DFT results

We ran PBEsol on HSE06 geometries on the (S_O–Na_Zn) defect complex in wurtzite ZnO (space group P63mc, hexagonal) (charge 0, spin 1/2, about C3v symmetry, nucleus: O with 3 Zn at 1.91 to 1.94 Å and 1 Na at 2.13 Å, 3.44 Å from the atom with the most spin, mean of 3 alike) (remark: this charge is never the stable one; not a gapped ground state in this method) and found that its ¹⁷O hyperfine coupling (A_xx + A_yy + A_zz)/3 is -2.46 MHz, its anisotropic ¹⁷O hyperfine coupling constant b (A∥ = a + 2b) is -6.56 MHz, its ¹⁷O quadrupole coupling constant is 3.91 MHz and its Voronoi atomic spin population ρ is 0.045 electrons.